DFT results

According to PBEsol, an Y6AsSe5(010) slab (C2/m) (12.1 Å thick layer) has a surface energy of 0.9 J/m².

At the PBEsol level, the (001) surface of IrIn2O6 (P42/mnm) (9.8 Å film) (remark: doubtful) shows a surface energy of 1.6 J/m².

According to SCAN, a CaO2(010) slab (Pna21) (7.2 Å thick layer) (remark: doubtful: it includes the strain energy of another functional's geometry) has a surface energy of 1.4 J/m².

At the PBEsol level, an ordered AgCl0.5Br0.5(100) slab (Fmm2) (16.8 Å thick layer) shows a surface energy of 0.1 J/m².

According to r2SCAN, the (0001) surface of Ag3Ga2 (R-3) (10.7 Å film) has a surface energy of 0.6 J/m².

According to BLYP, a hexagonal close-packed Al(10-11) slab (15.3 Å thick layer) (remark: doubtful: it includes the strain energy of another functional's geometry) has a surface energy of 0.3 J/m². When Al (Fm-3m) is measured, the mean surface energy is 1.08 J/m² (polycrystal).

At the PET-OMat-S (machine-learned potential) level, an AlRuVTa(110) slab (F-43m) (6.6 Å thick layer) shows a surface energy of 2.2 J/m².

According to HSE06, a Ga3PdPt2Mg3(10-10) slab (P-62m) (12.0 Å thick layer) (remark: doubtful: it includes the strain energy of another functional's geometry) has a surface energy of 1.3 J/m².